{"compound": "Ba3HfS5", "space_group": "I4/mcm", "method": "HSE06", "calculated least direct gap [eV]": 2.43, "calculated band gap with spin-orbit coupling [eV]": 2.42, "calculated least direct gap with spin-orbit coupling [eV]": 2.42}